Computed values

crystal	case	method	d(Si–O) for the bond to the leaving group [Å]	abs(ν_imag) [1/cm]
third transition state in the aqueous cleavage of the Si-O bond of SiF3-OH by water	3 further explicit waters, in pure water, associative path; at this point: H transfer	B3LYP-D4/C-PCM	1.698	414